Computed values

NdPdTl (P-62m) by DFT (r2SCAN) → mean Bader basin volume (Nd) 20.6 Å³, mean Bader basin volume (Pd) 23.7 Å³, mean Bader basin volume (Tl) 26.4 Å³
triclinic C₆H₁₂N₂O₇Te (P1̄, triclinic) by r2SCAN+rVV10 → mean Bader basin volume (C) 8.9 Å³, mean Bader basin volume (H) 3.2 Å³, mean Bader basin volume (O) 16.9 Å³, mean Bader basin volume (N) 15.3 Å³, mean Bader basin volume (Te) 8.4 Å³
AgBiTe2 (Pnma) by r2SCAN+rVV10 → mean Bader basin volume (Ag) 24.3 Å³, mean Bader basin volume (Bi) 27.1 Å³, mean Bader basin volume (Te) 38.7 Å³
tetragonal barium iron arsenide BaFe₈As₄ (I4/m, tetragonal) by DFT (r2SCAN) → mean Bader basin volume (Ba) 25.5 Å³, mean Bader basin volume (Fe) 12.4 Å³, mean Bader basin volume (As) 22.0 Å³
Sr3Au2 (P4/mbm) by DFT (r2SCAN) → mean Bader basin volume (Sr) 25.6 Å³, mean Bader basin volume (Au) 42.2 Å³
Ta4WC5 (R-3m) by DFT (r2SCAN) → mean Bader basin volume (Ta) 10.6 Å³, mean Bader basin volume (W) 11.3 Å³, mean Bader basin volume (C) 11.1 Å³
monoclinic Cl₂CsCu₂I (P2₁/m, monoclinic) by r2SCAN+rVV10 → mean Bader basin volume (Cs) 36.6 Å³, mean Bader basin volume (Cu) 13.5 Å³, mean Bader basin volume (I) 41.5 Å³, mean Bader basin volume (Cl) 29.9 Å³
Gd6Al2SiS14 (P3) by DFT (r2SCAN) → mean Bader basin volume (Gd) 16.6 Å³, mean Bader basin volume (Al) 4.8 Å³, mean Bader basin volume (Si) 5.4 Å³, mean Bader basin volume (S) 26.9 Å³